Task: estimate the r2SCAN+rVV10 result for Rb2LaScSe4 (P2/m).
Answer: Se 4p orbital occupancy per atom 4.9 and normalized first moment of the occupied Se 4p projected density of states about the VBM -1.48 eV